compound; space group; system; method; remark; CBM depth below vacuum [eV]
CaMgS2; Cmcm; (001) surface, 10.9 Å film; HSE06; -; 1.66
Li3ClI2; Imm2; (100) surface, 6.4 Å film; PBEsol; -; 1.90
RuNbO4; No. 113; (100) face, 9.6 Å thick film; HSE06; doubtful; 5.89
GaS2; No. 2; 2D sheet, 1L; HISS; -; 3.32